First-principles data

r2SCAN predicts that tetragonal CaPaNb₂O₈ in I4̄ has a hull distance of 41 meV/atom, a cohesive energy of 6.96 eV atom⁻¹, a density of 6.28 g/cm^3 and an energy of formation including the spin-orbit interaction of -3.286 eV atom⁻¹.